First-principles data

With harmonic transition-state theory on rev-vdW-DF2, we obtain for the reaction CoH(PF3)4* → CoH(PF3)3* + PF3* on Co/Si-terminated CoSi(100) precovered with 20.5 Co per nm² (1.56 nm² cell) (remark: this method missed its lab check on clean surfaces' barriers; it may split as it lands; the path may rise further; only an estimate, as no saddle converged; may be too fast, as any rise to the separated fragments isn't counted; further bonds break past the saddle) a decadic logarithm of the forward rate coefficient in s⁻¹ at 200 °C of 9.1, a decadic logarithm of the forward rate coefficient in s⁻¹ at 300 °C of 9.8 and a decadic logarithm of the forward rate coefficient in s⁻¹ at 400 °C of 10.3.
Calculations on an O atom (bonded to 3 Ga at 1.86 to 1.92 Å) in amorphous In-Ga-Zn oxide (In:Ga:Zn = 1:2:1) (defect-free, quenched sample 8) with LAK on r²SCAN geometries (remark: such values missed their lab check; a learned potential made the glass) yield a ¹⁷O quadrupolar coupling constant C_Q of 4.07 MHz.
With HSE06 ΔSCF on r²SCAN+rVV10 geometries, we obtain for a Cl atom (bonded to Si, and to Hf of the surface; Cl-Si 2.37 Å, Cl-surface Hf 2.70 Å; one of 2 alike) of intact adsorbed Si2Cl6 on bare monoclinic HfO2(-111) (coverage 0.76 per nm²) (remark: not checked against measurements; at best metastable, as a reacted form is lower) a Cl 2p3/2 binding energy shift relative to Cl bonded to Si in gas-phase Si2Cl6 of -2.79 eV.
With PBEsol on r²SCAN geometries, we obtain for La diffusion via vacancies in cubic trinickel silicide (Ni3Si) (space group Pm-3m) (substitutional on the Ni site, paired with a Ni vacancy, chemical potentials limited by the elemental phases or spontaneous vacancy formation, competing compounds neglected) (remark: the same calculation in r2SCAN missed its lab check; an upper bound; diffusion in real samples may be far faster) an Ea for diffusion, equilibrium cv, Ni-rich of 1.94 eV and an Ea for diffusion, equilibrium cv, Si-rich of 1.24 eV.
With LAK on r²SCAN geometries, we obtain for an O atom (bonded to 2 Ga and 1 Zn at 1.83 to 1.99 Å) in non-crystalline In–Ga–Zn oxide with [In]:[Ga]:[Zn] = 1:4:1 (defect-free, melt-quenched sample 6) (remark: such values missed their lab check; a learned potential made the glass) a ¹⁷O quadrupolar coupling constant C_Q of 5.29 MHz.
Calculations on S on the Ni site at the CSL interface between Si-terminated NiSi2(111) and Si-terminated 3C-SiC(111) (A = 1.13 nm² per solute, coincidence lattice of 9:13 surface meshes, azimuthal rotation 13.9°, SiC strained by 2.9% and 2.9%) with RPBE (remark: not checked against measurements; an idealized interface, with no sites tried inside the SiC; the solute relaxes over 1 Å off that site) yield a minimum segregation energy over all sites, relative to a substitutional site in bulk NiSi2 (negative if bound) of -1.91 eV.
Calculations on the reaction B-N-H* + Ti(NMe2)4 → B-N-Ti(NMe2)3* + HNMe2 (next cycle's ligand exchange; following N-H* + BCl3 → N-BCl2* + HCl and then N-BCl2* + NH3 → N-BCl(NH2)* + HCl and then N-BCl(NH2)* + NH3 → N-B(NH2)2* + HCl; the grafted B is bonded to one NH of the surface) on NH2/NH-terminated β-Si3N4(0001) (6.0 and 6.0 nm⁻², respectively) (periodic cell with a 1.50 nm² cross section) with transition-state theory on r²SCAN+rVV10 (remark: this method missed its lab check on barriers) yield a log10 surface reaction rate constant (s⁻¹, from the adsorbed state, 100 °C) of 5.5, a log10 surface reaction rate constant (s⁻¹, from the adsorbed state, 200 °C) of 6.9, a log10 surface reaction rate constant (s⁻¹, from the adsorbed state, 300 °C) of 7.8 and a log10 surface reaction rate constant (s⁻¹, from the adsorbed state, 400 °C) of 8.5.
Calculations on ZnO (space group P63mc) (wurtzite structure, in tension along [2-1-13], other stresses relaxed) with r2SCAN meta-GGA (remark: not checked against measurements) yield an ε_eng at peak tensile stress of 20 %.
With PBEsol on HSE06 geometries, we obtain for Ga replacing Al neighboring Si replacing Al in theta-alumina (charge 0, spin 1/2, on the Al site with 4 O at a mean 1.77 Å and the Al site with 4 O at a mean 1.77 Å, about C1 symmetry, nucleus: Al with 6 O at 1.80 to 2.02 Å, 3.28 Å from the atom with the most spin) (remark: this charge is never the stable one; the isotropic part lacks core polarization) a ²⁷Al isotropic hyperfine coupling constant of 81.4 MHz and a ²⁷Al dipolar hyperfine coupling b (A∥ = a_iso + 2b) of 3.24 MHz.
Calculations on a C atom (bonded to 3 H and C) of intact adsorbed acetic acid on bare zinc-blende ZnS(110) (adsorption density 0.82 nm⁻²) with r²SCAN ΔSCF on r²SCAN+rVV10 geometries (remark: not checked against measurements) yield a C 1s binding energy shift relative to C bonded to 3 H and C in gas-phase AcOH of -0.41 eV, an initial-state contribution to the C 1s core-level shift relative to C bonded to 3 H and C in gas-phase AcOH of 0.90 eV and a final-state contribution to the C 1s core-level shift relative to C bonded to 3 H and C in gas-phase AcOH of -1.31 eV.
With r²SCAN+rVV10//rev-vdW-DF2, we obtain for the reaction TiCpCl3* → TiCpCl2* + Cl* on Al-terminated γ-TiAl(110) precovered with 7.3 CH3 per nm² (simulation cell of 1.37 nm² in the surface plane) (remark: the same calculation in rev-vdW-DF2 missed its lab check on clean surfaces' barriers; the surface itself rearranges; the energy of spin polarization is rev-vdW-DF2's; counts from the reactant's rearranged layer; the slab's lower magnetic state isn't used; the clean surface's value is doubtful) a difference in gas-referenced transition-state energy between the covered and clean surfaces (covered − clean) of 0.98 eV.
Calculations on Cr replacing Ga in gallium arsenide (GaAs) (charge -1, spin 2, about Cs symmetry, nucleus: As with 3 Ga at 2.41 to 2.43 Å and 1 Cr at 2.51 Å, 2.51 Å from the atom with the most spin) with r²SCAN on HSE06 geometries (remark: the isotropic part lacks core polarization; in a test radical the isotropic part was over 25% off the all-electron value) yield a ⁷⁵As isotropic hfcc of -11.4 MHz and a b(⁷⁵As) (anisotropic hf term, A∥ = a + 2b) of -2.73 MHz.
With r2SCAN meta-GGA, we obtain for a substitutional Li dopant in diamond (carbon) (net magnetization 1 μB (q = -2), 0 μB (q = -3)) (remark: an unsure charge correction; such energies were too low in their lab check) an Eem for electron capture at q = -2 (vertical, if radiative) of 0.28 eV, a vertical photoionization energy for electron emission from charge state -3 of 0.67 eV, a vertical emission energy for radiative hole capture at charge state -3 of 3.69 eV and a vertical excitation energy from the VBM to the defect level, initial charge state -2 of 4.08 eV.
With optB88-vdW//rev-vdW-DF2, we obtain for Al(CH3)3 adsorbed on Al-terminated Al3Ti(110) precovered with 10.0 Cl per nm² (1.4 nm² cell) (remark: the same calculation in rev-vdW-DF2 missed its lab check on clean surfaces; the surface itself rearranges; the layer has a lower arrangement that the search missed; may include a further rebuilding of the surface) an Ead (negative = bound) of -0.72 eV.
With r2SCAN meta-GGA, we obtain for Sc on Si's site in Si2N2O (space group Cmc21) (charge -1) (remark: such values missed their lab check) an initial-state N 1s core-level binding energy shift relative to the pristine crystal for an atom 3.7 Å from the defect center of -0.65 eV.
Calculations on the aqueous half-reaction [TiF2(H2O)4]²⁺ + e⁻ ⇌ [TiF2(H2O)4]⁺ with r²SCAN-D4/SMD//B3LYP-D4 with 12 explicit outer waters (remark: the method's mean absolute error on like measurements is 0.30 V) yield a standard-state reduction potential referenced to SHE of -0.13 V.
Calculations on the etch step CH3Cl(g) → CH3 (on 3 Ta) + Cl (on 3 Ta) (CH3Cl breaking its C-Cl bond) on bare θ-TaN(0001), ending in Ta (0.89 nm² cell) with RPBE//r²SCAN+rVV10 (remark: not checked against measurements; its electronic state is in doubt; the surface is metastable, as it has a lower form) yield an intrinsic activation energy (relative to the adsorbed reactant) of 0.09 eV, a saddle-point energy relative to the separated reactants of -0.14 eV and an Ea,rev of 3.00 eV.
With DD-PBE0 on HSE06 geometries, we obtain for Ag replacing Ga in gallium nitride (GaN) (charge +1, spin 3/2, about C3v symmetry, nucleus: Ga with 4 N at 1.94 to 1.95 Å, 5.52 Å from the atom with the most spin, mean of 3 alike) a ⁶⁹Ga nuclear quadrupole coupling eQV_zz/h of 2.00 MHz and a spin density integrated over the atom's Voronoi cell of -0.001 electrons.
Calculations on a Si atom (bonded to 4 C at 1.88 to 1.94 Å; 3.4 Å from the defect's centre; 3.7 Å into the 4H-SiC from the interface) at interstitial H (charge +1; 3.3 Å into the 4H-SiC from the interface) in a stack of SiO2/4H-SiC(11-20) system with nitrogen incorporation with HSE06 ΔSCF (remark: atoms' shifts narrowly missed their lab check; one small model of the interface; the frozen core made Si's shifts 12% too large in test molecules) yield a Si 2p CLS vs. the same atom with the defect absent of 0.53 eV.
Calculations on HF on TaSi2(10-12) with Si termination and an F precoverage of 15.7 per nm² (simulation cell of 1.53 nm² in the surface plane) with optB88-vdW//rev-vdW-DF2 (remark: the same calculation in rev-vdW-DF2 missed its lab check on clean surfaces; the surface itself rearranges; the layer rearranges into a lower form than its reference; the layer has a lower arrangement that the search missed; the search may have missed a lower arrangement of the layer; may include a further rebuilding of the surface) yield an Ead (negative = bound) of -0.29 eV and an adsorption energy relative to that on the clean surface (positive = destabilized) of -0.05 eV.
With RPBE//rev-vdW-DF2, we obtain for N2 adsorbed on Mo(110) precovered with 8.9 Cl per nm² (1.12 nm² cell) (remark: the same calculation in rev-vdW-DF2 missed its lab check on clean surfaces) an Ead (negative = bound) of 0.06 eV.
Calculations on a Zr atom (in C9H17N2Zr; bonded to 2 N and 5 C, and to 2 Si and Ti of the surface) of reacted ZrCp(NMe2)3 (split into C9H17N2Zr (on Si and Ti) and C2H6N (on Ti)) on clean C54 TiSi2(001) surface (adsorption density 0.64 nm⁻²) with RPBE ΔSCF on r²SCAN+rVV10 geometries (remark: not checked against measurements; the thin slab distorts; the surface is metastable, as it has a lower form; other products may be lower; less sure for a transition metal in a compound) yield a core-level Zr 3d5/2 binding-energy shift (relative to Zr bonded to 3 N and 5 C in gaseous ZrCp(NMe2)3, after adding the adsorbate-free surface's work function) of -1.61 eV.
With rev-vdW-DF2, we obtain for the band of the bend of CH bonded to two C and Hf (the 2nd highest in wavenumber of 6 such; one mode per cell) at the reacting site before the step O-Hf(C5H5)(NMe2)(OH)* + H2O → O-Hf(C5H5)(OH)2* + HNMe2 (earlier: HfCp(NMe2)3 binds at O-H and loses NMe2 as HNMe2, then H2O replaces the grafted group's NMe2 with OH, releasing HNMe2) on α-cristobalite SiO2(101) with a single-silanol density of 4.9 nm⁻² (lateral cell size 1.6 nm²) (remark: not checked against measurements) a surface-normal component of the infrared intensity per cell of 0.1 km/mol.
With HSE06 hybrid DFT, we obtain for Nb on Zr's site next to a vacancy of O in monoclinic ZrO2 (space group P21/c) (charge -2, spin 1/2, on the O site with 4 Zr at a mean 2.21 Å, about C1 symmetry, nucleus: Zr with 6 O at 2.11 to 2.24 Å, 3.12 Å from the atom with the most spin) (remark: hardly checked against measurements for such a metal; the isotropic part is numerically unsure by about 3 MHz; the isotropic part lacks core polarization) an a_iso(⁹¹Zr) of -12.8 MHz.